DFT results

| formula | space group | system | theory | remark | result |
|---|---|---|---|---|---|
| Re1 S2 Se2 Ti1 | - | two-dimensional structure | GGA-PBEsol | doubtful | work function φ 5.72 eV |
| B2 CoFe | Pm-3m | -3% biaxial strain in the (001) plane | EAM (force field) | - | strain energy 7.772 meV per atom; mean in-plane stress (negative in compression) -3.416 GPa |
| Hf2GeNbO8 | Amm2 | - | GGA-PBE | - | electronic density of states near the Fermi level (within about 0.4 eV) 0.111 states/eV per atom |
| BAlN2 | P3m1 | - | WC | - | calculated Eg^dir 4.690 eV |
| Cu1 O2 Zn1 | P3m1, #156 | - | GGA-PBE | - | E_form -0.91 eV atom⁻¹ |
| I2 Mo1 P2 W1 | P-6m2, #187 | 3 GPa | PBE+D3(BJ) | - | lattice constant a 3.317 Å; length of lattice vector c 12.08 Å; ρ 8.588 g/cm³; ⟨dNN⟩ 2.602 Å; shortest W nearest-neighbour distance 2.433 Å; longest W bond length in the first coordination shell 2.433 Å |
| zirconium | Fm-3m, #225 | - | GGA-PBE | - | electronic density of states near the Fermi level (within about 0.2 eV) 1.513 states/eV per atom; Fermi-surface average of vF 4.801 10⁵ m/s; ħω_p (directional average) 6.559 eV; bulk resistivity × MFP, directional mean 5.907 10⁻¹⁶ Ω m² |
| Al2 Co1 Ni2 | Imm2, #44 | - | GGA-PBE | - | lattice constant a 2.675 Å; lattice constant b 3.524 Å; length of lattice vector c 12.77 Å; ρ 6.353 g/cm³; ⟨dNN⟩ 2.417 Å |